Calculated properties

Crystal, Symmetry, System, Theory, Remark, Result
Hf₂CuSi₄, Cmcm, "r²SCAN geometry, c < a < b setting", DFT (r2SCAN), -, ballistic conductance per unit area across the (001) plane 0.364 ×10¹⁵ S/m²; ballistic conductance per unit area across the (100) plane 0.417 ×10¹⁵ S/m²; ballistic conductance per unit area across the (010) plane 0.176 ×10¹⁵ S/m²; ballistic conductance per unit area across the (110) plane 0.416 ×10¹⁵ S/m²; ballistic conductance per unit area across the (101) plane 0.353 ×10¹⁵ S/m²; ballistic conductance per unit area across the (011) plane 0.364 ×10¹⁵ S/m²
gas-phase dissociative ionization e⁻ + TiCl3(SMe) → TiCl3⁺ + SMe + 2 e⁻, -, -, B2GP-PLYP-D3(BJ)//ωB97X-D3(BJ), not checked against measurements, thermochemical threshold at 0 K 11.70 eV
indium gallium zinc oxide (InGaZnO₄), P2/m, "V(Zn), no cation disorder, net spin moment per supercell 1 μB in charge state -1 and 0 μB in charge state -2", hybrid DFT (HSE06), one charge is never the lowest (negative U), E(-2/-1) - E_VBM 1.13 eV; E_CBM - E(-2/-1) 1.89 eV
SiCl₃I(ads) → SiCl₃(ads) + I(ads) on NiSi(111) with mixed Ni/Si termination, -, -, r2SCAN+rVV10//rev-vdW-DF2, not checked against measurements, ΔE_rxn (species adsorbed separately) -1.79 eV